Q: What does r²SCAN give for AgPb2Br5 (space group C2/c) (at 1.5 GPa)?
A: The min. optical phonon freq. at Γ (imag. as negative) is 25.35 cm⁻¹, the average electronic part of the relative permittivity is 5.684 and the polarization-averaged long-wavelength refractive index is 2.384.

Task: estimate the GGA-PBEsol result for ZrPbO3 (space group Ima2).
Answer: min. optical phonon freq. at Γ (imag. as negative) 54.52 cm⁻¹

Q: What does GGA-PBEsol give for RhLa2Se (space group R-3m)?
A: The min. optical phonon freq. at Γ (imag. as negative) is 76.46 cm⁻¹, the phonon resistivity ρ_ph perpendicular to c at T = 300 K is 33.03 μΩ·cm, the phonon resistivity ρ_ph parallel to c at T = 300 K is 25.79 μΩ·cm, the dimensionless electron–phonon coupling λ_el-ph is 0.351 and the electron MFP at 300 K is 6.524 nm.

Q: What does GGA-PBEsol give for BaSb2Al2O7 (space group R32) (under uniaxial strain of +1.2% in the [11-20] direction)?
A: The min. optical phonon freq. at Γ (imag. as negative) is 42.97 cm⁻¹, the average electronic part of the relative permittivity is 3.518 and the polarization-averaged long-wavelength refractive index is 1.876.

Task: estimate the r²SCAN+D3(BJ) result for CdSrAsI (space group R-3m) (+1% (0001) biaxial strain).
Answer: min. optical phonon freq. at Γ (imag. as negative) 28.78 cm⁻¹

Q: What does GFN1-xTB (tight binding) give for In2Ga3AlP6 (space group Pmm2)?
A: The min. optical phonon freq. at Γ (imag. as negative) is 51.75 cm⁻¹.

Q: What does GGA-PBEsol give for Sn2Zn3Te5 (space group C2/m)?
A: The min. optical phonon freq. at Γ (imag. as negative) is -49.92 cm⁻¹.

Q: What does GGA-PBEsol give for AlB7N8 (space group P3m1)?
A: The min. optical phonon freq. at Γ (imag. as negative) is 127.5 cm⁻¹, the orientation-averaged phonon thermal conductivity at 300 K is 265.2 W/m-K, the κ_L perpendicular to c at 300 K is 342.1 W/m-K, the lattice thermal conductivity parallel to c (300 K) is 111.5 W/m-K and the direction-averaged lattice contribution to the thermal conductivity at 300 K with every element isotopically pure is 352.3 W/m-K.

Task: estimate the GGA-PBEsol result for PdSrH6 (space group R-3m) (under uniaxial strain of -1.5% in the [0001] direction).
Answer: min. optical phonon freq. at Γ (imag. as negative) 92.84 cm⁻¹, average electronic part of the relative permittivity 6.066, polarization-averaged long-wavelength refractive index 2.463 and birefringence Δn (n_e − n_o) 0.103

Q: What does GGA-PBEsol give for ZnCu2GeTe4 (space group I-4) (+0.5% (110) biaxial strain)?
A: The min. optical phonon freq. at Γ (imag. as negative) is 53.76 cm⁻¹.

Task: estimate the r²SCAN result for Ag2BaSiS3Se (space group P1).
Answer: min. optical phonon freq. at Γ (imag. as negative) 38.66 cm⁻¹, average electronic part of the relative permittivity 5.816 and polarization-averaged long-wavelength refractive index 2.412

Task: estimate the GGA-PBEsol result for NiPtCuW (space group I-4m2).
Answer: min. optical phonon freq. at Γ (imag. as negative) 131.2 cm⁻¹, phonon resistivity ρ_ph perpendicular to c at T = 300 K 23.40 μΩ·cm, phonon resistivity ρ_ph parallel to c at T = 300 K 101.2 μΩ·cm, dimensionless electron–phonon coupling λ_el-ph 0.360 and electron MFP at 300 K 3.901 nm

Task: estimate the r²SCAN result for SrAsH (space group P2_1/m) (+1.6% (010) biaxial strain).
Answer: min. optical phonon freq. at Γ (imag. as negative) 62.23 cm⁻¹

Q: What does r²SCAN give for AlCuRu2 (space group Fm-3m)?
A: The min. optical phonon freq. at Γ (imag. as negative) is 153.2 cm⁻¹.

Task: estimate the r²SCAN+D4 result for In2Al4P3As3 (space group P3m1).
Answer: min. optical phonon freq. at Γ (imag. as negative) 39.82 cm⁻¹, average electronic part of the relative permittivity 8.392 and polarization-averaged long-wavelength refractive index 2.897

Task: estimate the GGA-PBEsol result for Mg3BN3 (space group P4/mmm).
Answer: min. optical phonon freq. at Γ (imag. as negative) 145.3 cm⁻¹, orientation-averaged phonon thermal conductivity at 300 K 15.90 W/m-K, κ_L perpendicular to c at 300 K 17.92 W/m-K, lattice thermal conductivity parallel to c (300 K) 11.87 W/m-K and direction-averaged lattice contribution to the thermal conductivity at 300 K with every element isotopically pure 16.37 W/m-K